DFT results

HfO2 (Pca21), interstitial Pd, in the lowest form on its migration path
functional: HSE
remark: not checked against measurements
relaxation volume in charge state 0: 15.7 Å^3

4H-SiC (P63mc, hexagonal), N_i, minimum-energy geometry along the jump path
functional: r²SCAN
remark: a rival form or path lies close; not checked against measurements
relaxation volume in charge state -1 with the Fermi level at the valence band maximum: 10.8 Å^3
Ω_rel for q = -1 with EF at the conduction-band minimum: 10.4 Å^3